an adlayer of atomic H on Mo/Si-terminated tetragonal MoSi2(110), 1.25 nm² cell
functional: RPBE//rev-vdW-DF2
remark: not checked against measurements; the surface itself rearranges
mean formation energy per adsorbate (16.8 per nm², against H2(g)): -0.03 eV

NH2 on Rh(111), 1.01 nm² surface supercell
functional: rev-vdW-DF2
remark: the surface itself rearranges; at best metastable in rev-vdW-DF2; a forced packing, past saturation; lies above a mixture of thinner and denser layers in rev-vdW-DF2
mean formation energy per adsorbate (13.9 per nm², against NH3(g) and H2(g)): 0.50 eV

adlayer of dmap on Ni/Si-terminated NiSi(111), 1.54 nm² cell, dmap: 1-dimethylamino-2-propoxide
functional: RPBE//rev-vdW-DF2
remark: not checked against measurements; a forced packing, past saturation
mean formation energy per adsorbate (4.5 per nm², against CH4(g), H2O(g), NH3(g) and H2(g)): 6.53 eV

CHC-covered Co/Si-terminated CoSi2(110), 1.21 nm² surface supercell
functional: optB88-vdW//rev-vdW-DF2
remark: not checked against measurements; the surface itself rearranges
mean formation energy per adsorbate (13.2 per nm², against CH4(g) and H2(g)): 3.93 eV